Computed values

At the HSE level, a complex of a substitutional C impurity at the O site and a substitutional Zr impurity at the Hf site (C_O–Zr_Hf) in ferroelectric orthorhombic hafnium oxide (charge +1, spin 1/2, on the O site with 4 Hf at a mean 2.18 Å, about C1 symmetry, nucleus: Hf with 7 O at 2.03 to 2.25 Å, 4.51 Å from the atom with the most spin) (remark: the electron may be partly the host's own; the isotropic part lacks core polarization) shows a ¹⁷⁷Hf principal hyperfine coupling constant (smallest in magnitude) of 11.0 MHz, an intermediate-magnitude principal value of the ¹⁷⁷Hf hyperfine tensor of 11.1 MHz and a largest-magnitude principal value of the ¹⁷⁷Hf hyperfine tensor of 14.1 MHz.

According to HSE, Sr on Hf's site next to a vacancy of O in HfZrO4 (Pc) (polar orthorhombic phase, Hf and Zr in alternate (001) planes, charge +1, spin 1/2, on the O site with 2 Hf and 1 Zr at a mean 2.11 Å, about C1 symmetry, nucleus: Hf with 7 O at 2.09 to 2.23 Å, 3.81 Å from the atom with the most spin) (remark: this charge is never the stable one; the isotropic part lacks core polarization) has a ¹⁷⁷Hf principal hyperfine coupling constant (smallest in magnitude) of -8.53 MHz, an intermediate-magnitude principal value of the ¹⁷⁷Hf hyperfine tensor of -11.7 MHz and a largest-magnitude principal value of the ¹⁷⁷Hf hyperfine tensor of -12.3 MHz.